DFT results

At the r²SCAN level, BiMoO4 [P-1] shows an energy of formation of -1.76 eV/atom.
According to RPA, on RPBE's structures, the (111) surface of LaIr2Zn2 [P4/mmm] has an adsorption energy of H in the RPA of -0.78 eV.